Relaxed structures from a DFT study of SiH3SiH2 adsorbed on Ru/Si-terminated CsCl-type RuSi(110) precovered with 7.2 Cl per nm²

They can include metastable forms and reference structures, such as a clean host or a free molecule. Learned potentials proposed many of the starting structures, and made any amorphous part.

A slab (Cl7H5Ru32Si34), relaxed in rev-vdW-DF2 with the first 32 atoms held:
78
Lattice="10.1525 0 0 -3.3842 9.5719 0 0 0 25" pbc="T T F"
Ru 0.846 1.196 6
Si 3.384 1.196 6
Ru 5.922 1.196 6
Si 8.46 1.196 6
Si 0 3.59 6
Ru 2.538 3.59 6
Si 5.076 3.59 6
Ru 7.614 3.59 6
Ru -0.846 5.982 6
Si 1.692 5.982 6
Ru 4.23 5.982 6
Si 6.768 5.982 6
Si -1.692 8.375 6
Ru 0.846 8.375 6
Si 3.384 8.375 6
Ru 5.922 8.375 6
Si 0 0 8.072
Ru 2.538 0 8.072
Si 5.076 0 8.072
Ru 7.614 0 8.072
Ru -0.846 2.393 8.072
Si 1.692 2.393 8.072
Ru 4.23 2.393 8.072
Si 6.768 2.393 8.072
Si -1.692 4.786 8.072
Ru 0.846 4.786 8.072
Si 3.384 4.786 8.072
Ru 5.922 4.786 8.072
Ru -2.538 7.179 8.072
Si 0 7.179 8.072
Ru 2.538 7.179 8.072
Si 5.076 7.179 8.072
Ru 7.646 3.588 10.036
Ru 0.859 1.172 10.056
Ru 5.897 1.183 10.092
Ru 2.541 3.63 10.055
Ru -0.809 5.966 10.093
Si 1.683 5.979 10.132
Ru 4.23 6.014 10.135
Ru 0.86 8.377 10.125
Si 3.313 1.242 10.238
Si 8.444 1.231 10.212
Si 0.007 3.518 10.206
Si 5.095 3.533 10.202
Si 6.759 5.931 10.151
Si -1.72 8.372 10.172
Si 3.417 8.417 10.233
Ru 5.875 8.446 10.164
Si 5.017 0.109 12.093
Ru 6.018 4.625 12.112
Si 3.356 4.745 12.107
Ru 7.528 7.133 12.061
Si -0.019 7.187 12.109
Ru -0.78 2.332 12.171
Ru 4.065 2.448 12.208
Ru 0.834 4.782 12.202
Ru -0.869 9.502 12.21
Si 8.458 4.774 12.349
Ru 2.549 7.112 12.269
Si -3.339 9.569 12.295
Ru 7.436 0.105 12.37
Si 5.059 6.96 12.372
Si 1.646 2.424 12.956
Si 6.709 2.397 13.076
H 0.627 4.804 13.896
Si 2.805 8.543 14.202
Cl 5.294 5.709 14.325
Si 1.782 5.981 14.282
Cl -1.784 6.092 14.257
Cl 5.809 9.276 14.281
Cl 4.997 2.33 14.549
Cl 8.302 2.742 14.593
Cl -0.853 9.152 14.552
H 1.621 9.209 14.811
Cl 1.517 2.518 15.065
H 2.74 5.186 15.088
H 0.871 6.69 15.232
H 3.667 8.089 15.34

A slab (Cl7H5Ru32Si34), relaxed in rev-vdW-DF2 with the first 32 atoms held:
78
Lattice="10.1525 0 0 -3.3842 9.5719 0 0 0 25" pbc="T T F"
Ru 0.846 1.196 6
Si 3.384 1.196 6
Ru 5.922 1.196 6
Si 8.46 1.196 6
Si 0 3.59 6
Ru 2.538 3.59 6
Si 5.076 3.59 6
Ru 7.614 3.59 6
Ru -0.846 5.982 6
Si 1.692 5.982 6
Ru 4.23 5.982 6
Si 6.768 5.982 6
Si -1.692 8.375 6
Ru 0.846 8.375 6
Si 3.384 8.375 6
Ru 5.922 8.375 6
Si 0 0 8.072
Ru 2.538 0 8.072
Si 5.076 0 8.072
Ru 7.614 0 8.072
Ru -0.846 2.393 8.072
Si 1.692 2.393 8.072
Ru 4.23 2.393 8.072
Si 6.768 2.393 8.072
Si -1.692 4.786 8.072
Ru 0.846 4.786 8.072
Si 3.384 4.786 8.072
Ru 5.922 4.786 8.072
Ru -2.538 7.179 8.072
Si 0 7.179 8.072
Ru 2.538 7.179 8.072
Si 5.076 7.179 8.072
Ru 7.609 3.569 10.017
Ru -0.8 5.979 10.041
Ru 0.858 1.23 10.074
Ru 5.875 1.185 10.086
Ru 2.575 3.621 10.078
Si 1.686 5.97 10.142
Ru 4.263 6.01 10.128
Si -1.704 8.349 10.135
Ru 0.89 8.348 10.136
Si 3.34 1.229 10.199
Si 8.411 1.239 10.2
Si 5.125 3.549 10.239
Si -0.053 3.568 10.195
Si 6.81 5.9 10.193
Si 3.397 8.401 10.219
Ru 5.878 8.455 10.174
Si 5.002 0.117 12.089
Si 3.421 4.757 12.099
Ru -2.51 7.111 12.061
Ru -0.944 9.536 12.103
Si 0.002 0.006 12.179
Ru 9.233 2.404 12.163
Ru 6.044 4.67 12.18
Ru 0.815 4.772 12.167
Si -0.023 7.151 12.211
Ru 7.427 0.032 12.31
Ru 4.118 2.411 12.257
Si 5.073 6.99 12.328
Ru 2.561 7.067 12.286
Si 1.586 2.307 12.543
Si -1.672 4.766 12.852
Si 6.78 2.375 13.019
H 0.914 4.673 13.893
Cl -0.932 8.251 14.244
Si 2.746 8.567 14.176
Cl 5.778 9.175 14.167
Si 1.975 5.868 14.292
Cl 5.514 5.889 14.33
Cl 0.5 2.245 14.458
Cl 3.822 2.384 14.605
H 1.543 9.271 14.726
Cl -1.565 5.033 14.948
H 2.97 5.031 15.014
Cl 6.968 2.176 15.112
H 1.105 6.526 15.317
H 3.6 8.211 15.355

A slab (Cl7H5Ru32Si34), relaxed in rev-vdW-DF2 with the first 32 atoms held:
78
Lattice="10.1525 0 0 -3.3842 9.5719 0 0 0 25" pbc="T T F"
Ru 0.846 1.196 6
Si 3.384 1.196 6
Ru 5.922 1.196 6
Si 8.46 1.196 6
Si 0 3.59 6
Ru 2.538 3.59 6
Si 5.076 3.59 6
Ru 7.614 3.59 6
Ru -0.846 5.982 6
Si 1.692 5.982 6
Ru 4.23 5.982 6
Si 6.768 5.982 6
Si -1.692 8.375 6
Ru 0.846 8.375 6
Si 3.384 8.375 6
Ru 5.922 8.375 6
Si 0 0 8.072
Ru 2.538 0 8.072
Si 5.076 0 8.072
Ru 7.614 0 8.072
Ru -0.846 2.393 8.072
Si 1.692 2.393 8.072
Ru 4.23 2.393 8.072
Si 6.768 2.393 8.072
Si -1.692 4.786 8.072
Ru 0.846 4.786 8.072
Si 3.384 4.786 8.072
Ru 5.922 4.786 8.072
Ru -2.538 7.179 8.072
Si 0 7.179 8.072
Ru 2.538 7.179 8.072
Si 5.076 7.179 8.072
Ru 4.229 5.991 10.025
Ru 0.884 1.192 10.134
Ru 5.938 1.187 10.146
Ru 2.552 3.555 10.081
Si 5.05 3.615 10.12
Ru 7.593 3.566 10.052
Ru -0.871 6.014 10.061
Si -1.712 8.335 10.144
Ru 0.83 8.39 10.13
Ru 5.943 8.397 10.076
Si 3.386 1.203 10.182
Si 8.466 1.189 10.183
Si -0.032 3.62 10.166
Si 6.715 5.931 10.234
Si 1.723 5.963 10.179
Si 3.435 8.314 10.249
Ru -0.873 2.49 12.115
Ru 5.755 4.683 12.138
Ru 0.829 4.793 12.081
Si 1.727 9.504 12.102
Si 6.705 9.565 12.09
Si 6.912 2.388 12.209
Ru 2.576 7.09 12.168
Ru 7.569 7.096 12.232
Ru 4.258 9.56 12.241
Ru 4.148 2.299 12.264
Si 1.682 2.38 12.31
Si -0.012 7.139 12.305
Ru -0.932 9.474 12.264
Si 3.287 4.741 12.727
Si 8.401 4.777 12.763
Si 5.007 6.997 12.95
H 7.585 7.057 13.933
Cl 5.775 3.006 14.128
Si 3.515 0.853 14.197
Cl 0.419 2.428 14.246
Cl 1.144 7.011 14.289
Si -1.983 8.606 14.262
Cl 7.559 0.29 14.581
H 4.712 0.211 14.829
Cl 2.966 4.443 14.815
Cl -1.688 4.781 14.892
H -3.172 9.274 14.862
Cl 5.157 6.824 15.046
H 2.771 1.524 15.306
H -1.151 8.087 15.395

A slab (Cl7H5Ru32Si34), relaxed in rev-vdW-DF2 with the first 32 atoms held:
78
Lattice="10.1525 0 0 -3.3842 9.5719 0 0 0 25" pbc="T T F"
Ru 0.846 1.196 6
Si 3.384 1.196 6
Ru 5.922 1.196 6
Si 8.46 1.196 6
Si 0 3.59 6
Ru 2.538 3.59 6
Si 5.076 3.59 6
Ru 7.614 3.59 6
Ru -0.846 5.982 6
Si 1.692 5.982 6
Ru 4.23 5.982 6
Si 6.768 5.982 6
Si -1.692 8.375 6
Ru 0.846 8.375 6
Si 3.384 8.375 6
Ru 5.922 8.375 6
Si 0 0 8.072
Ru 2.538 0 8.072
Si 5.076 0 8.072
Ru 7.614 0 8.072
Ru -0.846 2.393 8.072
Si 1.692 2.393 8.072
Ru 4.23 2.393 8.072
Si 6.768 2.393 8.072
Si -1.692 4.786 8.072
Ru 0.846 4.786 8.072
Si 3.384 4.786 8.072
Ru 5.922 4.786 8.072
Ru -2.538 7.179 8.072
Si 0 7.179 8.072
Ru 2.538 7.179 8.072
Si 5.076 7.179 8.072
Ru 2.565 3.574 10.033
Ru 4.209 5.986 10.043
Ru 0.856 8.357 10.046
Ru 0.837 1.197 10.075
Ru 5.969 1.194 10.084
Si 0.043 3.563 10.148
Ru -0.856 5.982 10.115
Si -1.676 8.386 10.134
Ru 5.896 8.416 10.086
Si 3.407 1.201 10.24
Si 8.472 1.194 10.203
Si 5.057 3.594 10.151
Ru 7.668 3.571 10.178
Si 1.699 5.954 10.163
Si 6.687 6.048 10.201
Si 3.361 8.342 10.247
Si 0.056 0.015 12.117
Ru 0.857 4.644 12.076
Ru 5.803 4.822 12.115
Si 8.275 4.929 12.113
Ru -2.547 7.282 12.124
Ru -0.814 9.556 12.121
Si 6.739 2.308 12.178
Ru 4.24 2.457 12.152
Ru 2.434 7.129 12.174
Si 0.039 7.193 12.203
Ru -0.795 2.271 12.308
Si 3.318 4.798 12.264
Ru 4.157 9.53 12.305
Si 1.751 2.303 12.839
Si 1.686 9.544 12.836
Si 5.186 7.18 12.871
H 4.118 9.461 14.001
Cl -1.017 4.151 14.055
Si 8.939 0.841 14.234
Cl 5.777 3.265 14.175
Cl -1.135 7.477 14.229
Cl 2.44 5.758 14.324
H 6.637 9.422 14.584
Cl 4.847 0.019 14.949
Cl 1.838 2.281 14.971
Cl 5.351 6.991 14.987
Si 8.32 1.569 16.4
H 7.345 2.69 16.436
H 7.745 0.35 17.039
H -0.563 1.955 17.077

A slab (Cl7H5Ru32Si34), relaxed in rev-vdW-DF2 with the first 32 atoms held:
78
Lattice="10.1525 0 0 -3.3842 9.5719 0 0 0 25" pbc="T T F"
Ru 0.846 1.196 6
Si 3.384 1.196 6
Ru 5.922 1.196 6
Si 8.46 1.196 6
Si 0 3.59 6
Ru 2.538 3.59 6
Si 5.076 3.59 6
Ru 7.614 3.59 6
Ru -0.846 5.982 6
Si 1.692 5.982 6
Ru 4.23 5.982 6
Si 6.768 5.982 6
Si -1.692 8.375 6
Ru 0.846 8.375 6
Si 3.384 8.375 6
Ru 5.922 8.375 6
Si 0 0 8.072
Ru 2.538 0 8.072
Si 5.076 0 8.072
Ru 7.614 0 8.072
Ru -0.846 2.393 8.072
Si 1.692 2.393 8.072
Ru 4.23 2.393 8.072
Si 6.768 2.393 8.072
Si -1.692 4.786 8.072
Ru 0.846 4.786 8.072
Si 3.384 4.786 8.072
Ru 5.922 4.786 8.072
Ru -2.538 7.179 8.072
Si 0 7.179 8.072
Ru 2.538 7.179 8.072
Si 5.076 7.179 8.072
Ru 7.613 3.598 10.025
Ru 0.824 1.173 10.052
Ru 5.936 1.163 10.08
Si 8.434 1.222 10.12
Ru 2.513 3.621 10.061
Si 1.673 5.942 10.143
Ru -0.825 6.004 10.076
Ru 4.214 5.997 10.13
Ru 0.885 8.371 10.134
Ru 5.938 8.366 10.146
Si 3.353 1.227 10.166
Si -0.053 3.538 10.234
Si 5.107 3.57 10.179
Si 6.82 5.921 10.249
Si -1.687 8.368 10.183
Si 3.386 8.382 10.183
Ru 2.512 0.096 12.114
Ru 9.139 2.29 12.138
Ru 4.213 2.4 12.081
Si 5.111 7.111 12.102
Si -0.063 7.171 12.09
Ru 0.799 4.704 12.232
Ru 5.96 4.697 12.169
Ru -2.51 7.167 12.241
Si -3.24 9.566 12.209
Si 3.372 4.745 12.306
Ru 2.454 7.08 12.264
Ru 4.146 9.479 12.264
Si 1.682 9.559 12.309
Si 6.671 2.348 12.728
Si 1.632 2.384 12.762
Si 8.391 4.602 12.95
H 0.816 4.662 13.932
Cl 9.159 0.613 14.127
Cl 3.804 0.035 14.245
Si 3.513 8.034 14.197
Cl 4.53 4.62 14.29
Si 1.402 6.212 14.262
Cl -2.591 7.469 14.58
Cl 6.349 2.051 14.817
H 4.711 7.394 14.83
Cl 1.698 2.389 14.891
H 0.214 6.882 14.862
Cl 8.541 4.431 15.046
H 2.767 8.703 15.306
H 2.232 5.691 15.394

A slab (Cl7H5Ru32Si34), relaxed in rev-vdW-DF2 with the first 32 atoms held:
78
Lattice="10.1525 0 0 -3.3842 9.5719 0 0 0 25" pbc="T T F"
Ru 0.846 1.196 6
Si 3.384 1.196 6
Ru 5.922 1.196 6
Si 8.46 1.196 6
Si 0 3.59 6
Ru 2.538 3.59 6
Si 5.076 3.59 6
Ru 7.614 3.59 6
Ru -0.846 5.982 6
Si 1.692 5.982 6
Ru 4.23 5.982 6
Si 6.768 5.982 6
Si -1.692 8.375 6
Ru 0.846 8.375 6
Si 3.384 8.375 6
Ru 5.922 8.375 6
Si 0 0 8.072
Ru 2.538 0 8.072
Si 5.076 0 8.072
Ru 7.614 0 8.072
Ru -0.846 2.393 8.072
Si 1.692 2.393 8.072
Ru 4.23 2.393 8.072
Si 6.768 2.393 8.072
Si -1.692 4.786 8.072
Ru 0.846 4.786 8.072
Si 3.384 4.786 8.072
Ru 5.922 4.786 8.072
Ru -2.538 7.179 8.072
Si 0 7.179 8.072
Ru 2.538 7.179 8.072
Si 5.076 7.179 8.072
Ru 7.645 3.588 10.036
Ru 0.859 1.171 10.056
Ru 5.896 1.183 10.092
Ru 2.541 3.629 10.055
Ru -0.809 5.966 10.093
Si 1.683 5.978 10.131
Ru 4.23 6.014 10.134
Ru 0.861 8.376 10.125
Si 3.313 1.242 10.238
Si 8.444 1.23 10.211
Si 0.006 3.517 10.206
Si 5.094 3.533 10.201
Si 6.759 5.93 10.151
Si -1.721 8.371 10.172
Si 3.415 8.417 10.233
Ru 5.874 8.445 10.166
Si 5.016 0.109 12.094
Ru 6.017 4.625 12.111
Si 3.357 4.744 12.107
Ru 7.528 7.131 12.062
Si -0.019 7.185 12.109
Ru -0.783 2.331 12.171
Ru 4.064 2.447 12.209
Ru 0.832 4.782 12.202
Ru -0.869 9.5 12.211
Si 8.457 4.773 12.349
Ru 2.549 7.109 12.27
Si -3.339 9.57 12.294
Ru 7.434 0.104 12.371
Si 5.058 6.961 12.371
Si 1.644 2.422 12.956
Si 6.707 2.397 13.075
H 0.625 4.799 13.896
Si 2.804 8.542 14.203
Cl 5.293 5.707 14.324
Si 1.783 5.974 14.281
Cl -1.786 6.092 14.258
Cl 5.808 9.277 14.28
Cl 4.996 2.331 14.549
Cl 8.302 2.743 14.591
Cl -0.856 9.149 14.553
H 1.617 9.206 14.81
Cl 1.514 2.514 15.064
H 2.74 5.178 15.086
H 0.869 6.68 15.231
H 3.664 8.094 15.345

A slab (Cl7Ru32Si32), relaxed in rev-vdW-DF2 with the first 32 atoms held:
71
Lattice="10.1525 0 0 -3.3842 9.5719 0 0 0 25" pbc="T T F"
Ru 0.846 1.196 6
Si 3.384 1.196 6
Ru 5.922 1.196 6
Si 8.46 1.196 6
Si 0 3.59 6
Ru 2.538 3.59 6
Si 5.076 3.59 6
Ru 7.614 3.59 6
Ru -0.846 5.982 6
Si 1.692 5.982 6
Ru 4.23 5.982 6
Si 6.768 5.982 6
Si -1.692 8.375 6
Ru 0.846 8.375 6
Si 3.384 8.375 6
Ru 5.922 8.375 6
Si 0 0 8.072
Ru 2.538 0 8.072
Si 5.076 0 8.072
Ru 7.614 0 8.072
Ru -0.846 2.393 8.072
Si 1.692 2.393 8.072
Ru 4.23 2.393 8.072
Si 6.768 2.393 8.072
Si -1.692 4.786 8.072
Ru 0.846 4.786 8.072
Si 3.384 4.786 8.072
Ru 5.922 4.786 8.072
Ru -2.538 7.179 8.072
Si 0 7.179 8.072
Ru 2.538 7.179 8.072
Si 5.076 7.179 8.072
Ru 7.627 3.594 10.028
Ru 0.879 1.201 10.071
Ru 5.893 1.178 10.067
Ru 2.575 3.582 10.106
Ru -0.827 5.974 10.067
Ru 4.241 5.988 10.098
Si 6.768 5.965 10.141
Ru 0.845 8.363 10.106
Ru 5.927 8.404 10.07
Si 3.379 1.175 10.215
Si 8.441 1.216 10.2
Si 0.016 3.6 10.15
Si 5.116 3.551 10.23
Si 1.681 6 10.219
Si -1.688 8.374 10.187
Si 3.396 8.395 10.188
Ru -0.849 2.462 12.084
Si 3.375 4.781 12.134
Ru 5.953 4.762 12.118
Ru 2.544 7.234 12.142
Ru 7.525 7.155 12.084
Si 5.112 0.039 12.171
Ru 7.615 0.081 12.153
Ru 4.211 2.362 12.234
Ru 0.798 4.786 12.151
Si 8.448 4.793 12.221
Ru -0.924 9.543 12.169
Si 1.685 2.32 12.291
Si 5.045 7.17 12.27
Si 0.009 -0.001 12.383
Si 0.034 7.188 12.46
Si 6.799 2.408 12.839
Cl 0.741 3.237 14.211
Cl 7.553 5.743 14.229
Cl 3.87 6.845 14.293
Cl -0.336 8.393 14.381
Cl 5.805 9.547 14.365
Cl 3.915 2.365 14.573
Cl 7.121 2.512 14.911
